compound  space group  method  result
La2RhTe  R-3m  r2SCAN+rVV10  ⟨V$_{Bader}$⟩(La) 23.4 Å3; ⟨V$_{Bader}$⟩(Rh) 31.6 Å3; ⟨V$_{Bader}$⟩(Te) 41.0 Å3
YCuO$_{3}$  Pnma, orthorhombic  r2SCAN  ⟨V$_{Bader}$⟩(Y) 11.9 Å3; ⟨V$_{Bader}$⟩(Cu) 8.2 Å3; ⟨V$_{Bader}$⟩(O) 12.1 Å3
ScIr3  I4/mmm  r2SCAN  ⟨V$_{Bader}$⟩(Sc) 8.7 Å3; ⟨V$_{Bader}$⟩(Ir) 17.2 Å3
Cs$_{3}$Mo$_{2}$O$_{6}$F$_{3}$  P6$_{3}$/mmc, hexagonal  r2SCAN  ⟨V$_{Bader}$⟩(Cs) 34.7 Å3; ⟨V$_{Bader}$⟩(Mo) 9.3 Å3; ⟨V$_{Bader}$⟩(O) 17.0 Å3; ⟨V$_{Bader}$⟩(F) 14.9 Å3
ScMgPtZn  F$\bar{4}$3m, cubic  r2SCAN  ⟨V$_{Bader}$⟩(Sc) 10.7 Å3; ⟨V$_{Bader}$⟩(Mg) 5.7 Å3; ⟨V$_{Bader}$⟩(Pt) 31.3 Å3; ⟨V$_{Bader}$⟩(Zn) 20.2 Å3
CaHfRh$_{2}$  P4/mmm, tetragonal  r2SCAN  ⟨V$_{Bader}$⟩(Ca) 13.1 Å3; ⟨V$_{Bader}$⟩(Hf) 12.9 Å3; ⟨V$_{Bader}$⟩(Rh) 24.1 Å3
Sr$_{2}$PtCmO$_{6}$  P2$_{1}$/c, monoclinic  r2SCAN  ⟨V$_{Bader}$⟩(Sr) 16.6 Å3; ⟨V$_{Bader}$⟩(Pt) 12.0 Å3; average Bader volume of Cm 15.6 Å3; ⟨V$_{Bader}$⟩(O) 13.4 Å3
V$_{2}$Ni  P4$_{2}$/mnm, tetragonal  r2SCAN  ⟨V$_{Bader}$⟩(V) 11.2 Å3; ⟨V$_{Bader}$⟩(Ni) 14.2 Å3
Mg2ZrPd8  C2/m  r2SCAN  ⟨V$_{Bader}$⟩(Mg) 5.6 Å3; ⟨V$_{Bader}$⟩(Zr) 12.4 Å3; ⟨V$_{Bader}$⟩(Pd) 18.6 Å3
Zr$_{6}$CoSi$_{2}$  P$\bar{6}$2m, hexagonal  r2SCAN  ⟨V$_{Bader}$⟩(Zr) 17.0 Å3; ⟨V$_{Bader}$⟩(Co) 21.0 Å3; ⟨V$_{Bader}$⟩(Si) 24.9 Å3
CaMg2Pd  Cmcm  r2SCAN  ⟨V$_{Bader}$⟩(Ca) 16.0 Å3; ⟨V$_{Bader}$⟩(Mg) 14.4 Å3; ⟨V$_{Bader}$⟩(Pd) 47.3 Å3
Sr$_{3}$TiO$_{5}$  I4/mcm, tetragonal  r2SCAN  ⟨V$_{Bader}$⟩(Sr) 16.7 Å3; ⟨V$_{Bader}$⟩(Ti) 8.0 Å3; ⟨V$_{Bader}$⟩(O) 15.6 Å3
Li$_{4}$RhO$_{4}$  P$\bar{1}$, triclinic  r2SCAN  ⟨V$_{Bader}$⟩(Li) 3.1 Å3; ⟨V$_{Bader}$⟩(Rh) 11.3 Å3; ⟨V$_{Bader}$⟩(O) 16.8 Å3
TaRh$_{3}$Zn$_{2}$  P4/mmm, tetragonal  r2SCAN  ⟨V$_{Bader}$⟩(Ta) 12.3 Å3; ⟨V$_{Bader}$⟩(Rh) 17.0 Å3; ⟨V$_{Bader}$⟩(Zn) 11.2 Å3
ZrRhPtZn  I-4m2  r2SCAN  ⟨V$_{Bader}$⟩(Zr) 12.1 Å3; ⟨V$_{Bader}$⟩(Rh) 18.0 Å3; ⟨V$_{Bader}$⟩(Pt) 20.8 Å3; ⟨V$_{Bader}$⟩(Zn) 12.2 Å3
C$_{18}$H$_{10}$FeN$_{6}$Ni  Pnnm, orthorhombic  r2SCAN+rVV10  ⟨V$_{Bader}$⟩(Fe) 7.6 Å3; ⟨V$_{Bader}$⟩(Ni) 12.6 Å3; ⟨V$_{Bader}$⟩(C) 11.7 Å3; ⟨V$_{Bader}$⟩(N) 15.5 Å3; ⟨V$_{Bader}$⟩(H) 6.5 Å3
La$_{4}$NiAg$_{3}$  P4/mmm, tetragonal  r2SCAN  ⟨V$_{Bader}$⟩(La) 24.3 Å3; ⟨V$_{Bader}$⟩(Ni) 23.7 Å3; ⟨V$_{Bader}$⟩(Ag) 29.6 Å3
Sc$_{3}$Ni$_{2}$Ag$_{3}$  P$\bar{6}$2m, hexagonal  r2SCAN  ⟨V$_{Bader}$⟩(Sc) 11.1 Å3; ⟨V$_{Bader}$⟩(Ni) 18.8 Å3; ⟨V$_{Bader}$⟩(Ag) 22.6 Å3
ZrNiRhAl  F$\bar{4}$3m, cubic  r2SCAN  ⟨V$_{Bader}$⟩(Zr) 12.5 Å3; ⟨V$_{Bader}$⟩(Ni) 15.7 Å3; ⟨V$_{Bader}$⟩(Rh) 22.9 Å3; ⟨V$_{Bader}$⟩(Al) 8.8 Å3
K3La3ZrSe8  R-3m  r2SCAN+rVV10  ⟨V$_{Bader}$⟩(K) 22.0 Å3; ⟨V$_{Bader}$⟩(La) 22.3 Å3; ⟨V$_{Bader}$⟩(Zr) 13.9 Å3; ⟨V$_{Bader}$⟩(Se) 40.4 Å3
Au$_{8}$GaGe$_{2}$  P2/m, monoclinic  r2SCAN  ⟨V$_{Bader}$⟩(Au) 19.9 Å3; ⟨V$_{Bader}$⟩(Ga) 12.0 Å3; ⟨V$_{Bader}$⟩(Ge) 15.8 Å3
BaMg$_{11}$Al  C2/m, monoclinic  r2SCAN  ⟨V$_{Bader}$⟩(Ba) 30.8 Å3; ⟨V$_{Bader}$⟩(Mg) 17.6 Å3; ⟨V$_{Bader}$⟩(Al) 64.2 Å3
Ti6AsN4  Cmcm  r2SCAN  ⟨V$_{Bader}$⟩(Ti) 9.1 Å3; ⟨V$_{Bader}$⟩(As) 22.1 Å3; ⟨V$_{Bader}$⟩(N) 11.7 Å3
RhAl$_{2}$  I4/mmm, tetragonal  r2SCAN  ⟨V$_{Bader}$⟩(Rh) 26.1 Å3; ⟨V$_{Bader}$⟩(Al) 7.9 Å3